First-principles data

crystal  space group  theory  remark  transverse speed of sound in a polycrystal [km/s]  elastic Debye temperature [K]
BeCd4SSe4  I-4  PBEsol  -  1.953  223.9
Cs2S4Sn2Sr  C2/m  PBEsol  -  1.545  163.7
Ir4CuAuZn6  C2/m  r2SCAN  -  2.328  324.6
Cd8S6TeSe  Pm  PET-MAD-S 1.6 (machine-learned potential)  -  1.753  196.5
Ce4F4SeTe3  I4mm  SevenNet-0 (machine-learned potential)  -  1.809  213.6
Co3NiRu2  P3m1  PBEsol  -  3.484  511.3
ordered Pt2AgSe1.5S1.5  P3m1  PET-OMat-S+D3(BJ) (machine-learned potential)  -  1.629  204.9
FeLa2O6Pd  R-3  PBEsol  not the ground state  1.611  238.1
AgAlSe2SiTe2  C2  MACE-MPA-0 (machine-learned potential)  -  1.827  198.1
Al6CoCu4Ni  P2/m  MACE-MPA-0 (machine-learned potential)  -  2.591  374.1
ordered LiIn2BiSe0.5S1.5  C2  PBEsol  -  1.572  174.2
Cu3InPd4Sn  Cm  PET-MAD-S 1.6 (machine-learned potential)  -  1.751  239.0
ordered Sr3As0.5P0.5Sb  Pmm2  PET-MAD-S 1.6+D3(BJ) (machine-learned potential)  -  2.362  239.9
PbPt6Sb3Zn2  Pm  SevenNet-l3i5 (machine-learned potential)  -  1.411  173.6
AlC3Mg2Nb6  Cm  r2SCAN  -  3.966  525.6
Cl3FH2Na6  Cm  SevenNet-l3i5 (machine-learned potential)  -  2.601  322.9
Zn2Cd2STe3  Cmm2  PET-OMat-S (machine-learned potential)  -  1.826  195.4
Co2Al3  R-3m  PBEsol  -  3.590  510.6
KLi2Sb  Pmmn  r2SCAN  -  2.139  233.4
CoFe6Mn3Ni5  Cm  MEAM (force field)  -  2.644  390.8
KSTl  P21/m  PBEsol  -  1.393  147.8
BaCuO7Si2Sr  P21  HSE06  -  3.213  436.8
Sc12Ir2Te3Se  P-6  PET-OMAD-S (machine-learned potential)  -  2.440  294.5
Fe4Pd4Ni  I4/mmm  PBEsol  -  2.283  327.0
ordered YNiAl1.5Ga0.5  Cm  r2SCAN  -  3.424  434.7
Hg4Zn4SeSTe6  P1  Stillinger-Weber (force field)  -  1.673  181.8
Au5Cu3  Amm2  EAM (force field)  -  1.548  213.9
CrGaInO6Sc  R3  r2SCAN  -  3.942  591.8
Ag2Au2Sn  Cm  r2SCAN  -  0.918  117.5
O4PbSr3  Pm-3m  PBEsol  -  2.869  370.1
As4Co4Fe2MnTa  Pm  SevenNet-l3i5 (machine-learned potential)  -  2.322  331.6
Ag6Hf3Ti2Zr  Cmm2  r2SCAN  -  2.296  288.4